formula & space group & theory & remark & surface formation energy [J/m^2] \\
\hline
orthorhombic Cu$_9$Al$_{27}$As$_{18}$Se$_{17}$S(001) slab & Pmm2 & r2SCAN & may be polar & 0.65 \\